First-principles data

We ran PBEsol on TiSiC2 (space group P-4m2) (biaxially strained by -1.6% in the (110) plane) and found that its polycrystalline longitudinal sound velocity is 8.716 km/s, its S-wave velocity of the polycrystalline material is 3.992 km/s and its Debye temperature from elastic constants is 593.5 K.